First-principles data

formula  symmetry  system  method  remark  result  experiment
tetragonal lead titanium oxide  I4/mcm, no. 140  -  LDA  -  formation energy from the elements -2.6 eV/atom  PbTiO3 (macedonite, P4mm): formation enthalpy = -1198.7 kJ/mol, or -2.4847 eV/atom (298.15 K)
cubic Ba2CaOsO6  Fm-3m, no. 225  neutral Ca-on-Ba antisite (CaBa), 30 atoms per supercell  LDA  -  mean radial shift ⟨Δr⟩ of the defect's first neighbours (negative if inward) -0.034 angstrom; greatest distance moved by any host atom 0.596 angstrom  -
rhombohedral ScInZr2N4  R3m, no. 160  neutral In-on-Zr antisite (InZr) (site 1 of 2), 32 atoms per supercell  PBEsol  -  near-Fermi-level density of states (DOS, window half-width ≈ 0.4 eV) 0.179 states/eV per atom  -
A15 Mo3Ge  -  neutral Mo vacancy (VMo), Mo-rich environment, 32 atoms per supercell  PET-OMat-S (machine-learned potential)  -  ΔEf 1.9 eV  -
orthorhombic Hg2SiO4  Fddd, no. 70  freestanding sheet, 1L  HSE06@PBE  -  calculated lowest direct band-gap energy E_dir 4.577 eV  -
trigonal In2Ga2SSe3  P3m1, no. 156  As substituting for Se (AsSe) (site 2 of 3), x_As = 16.7%  PBE+D3(BJ)  -  lattice constant a 3.892 angstrom; cell length c 15.75 angstrom; mean dopant-site bond length (CN = 3) 2.392 angstrom; volumetric strain based on volume per atom -0.526 %  -
beta-gallium monosulfide  P63/mmc, no. 194  freestanding sheet, layer count 3  PBE+D3(BJ)  -  cleavage energy 0.3 J/m2  -
monoclinic BiSb5Se3Te6  Cm, no. 8  freestanding sheet, layer count 2  PBE+D3(BJ)  -  EA 4.4 eV  -
hexagonal Al3Ir  P63/mmc, no. 194  Mo substituting for Al (MoAl), 1 in every 36 substituted  PBEsol  doubtful: it includes the strain energy of another functional's geometry  substitutional energy 0.0 eV  -
monoclinic Al5InP6  Cm, no. 8  -  PET-OMAD-S+D3(BJ) (machine-learned potential)  -  minimum optical phonon frequency ω_min at the Γ point (imaginary modes negative) 72.23 cm^-1  -
rhombohedral CdZnTe2(11-20) slab  R3m, no. 160  slab thickness = 4.4 Å  PBEsol  -  EA 3.2 eV  -
CaCuP  P63/mmc  neutral Cu-on-P antisite, 24-atom cell, from the pure elements  r2SCAN+D3(BJ)  doubtful: it includes the strain energy of another functional's geometry  ΔEf 3.7 eV  -